DFT results

## Ag2InGaTe4 (101) in I-4, Te-terminated, with In beneath, from the bulk band edges
HSE06 results
electron affinity: 4.29 eV

## cinnabar (mercury sulfide), Li incorporated on the Hg sublattice
HSE06 results
emission width at 300 K (electron capture at charge 0): 0.31 eV

## tetradymite (Bi2Te2S) in R-3m, Ni incorporated on the Bi sublattice, in the growth that favours it most
r²SCAN+rVV10 with HSE06 band edges results
formation energy with Fermi level in mid gap: 1.29 eV

## C5H9Cl5MoNO2 (100) in P21, H-terminated, with H, a half-occupied layer of H, 2 C, a half-occupied layer of H, OH and Cl beneath, from the bulk band edges
HSE06 results
ionization energy: 6.34 eV